C_O + F near the interface of amorphous SiO$_{2}$ on amorphous InGaZnO$_{4}$, 1.7 angstroms inside the InGaZnO$_{4}$ (amorphous) from interface 1 by r2SCAN (remark: one site in one model; includes a wider rearrangement of the stack; an unsure charge correction; not checked against measurements) → binding energy E$_{b}$ referenced to an isolated F atom, positive for a bound state, with the defect charge unchanged at +5 5.21 eV
layer of (001)-oriented m-HfO$_{2}$ with an amorphous SiO$_{2}$ underlayer, Si atom (bonded to 3 O at 1.62 to 1.64 Å and 1 Si at 2.42 Å; 1.4 Å from the defect's centre; 6.1 Å into the amorphous SiO2 from the interface) at an O vacancy (charge 0; 6.2 Å into the amorphous SiO2 from the interface) in a stack by PBEsol ΔSCF on HSE06 geometries (remark: atoms' shifts narrowly missed their lab check; one small model of the interface; the frozen core made Si's shifts 12% too large in test molecules) → core-level shift (CLS) of Si 2p from its mean binding energy inside the pristine (defect-free) amorphous SiO$_{2}$ -0.75 eV, Si 2p binding energy shift due to initial-state effects, relative to the line averaged over the interior of the amorphous SiO$_{2}$ before the defect is introduced -0.25 eV, final-state shift ΔE$_{FS}$(Si 2p) vs. the mean line inside a-SiO$_{2}$ without the defect -0.50 eV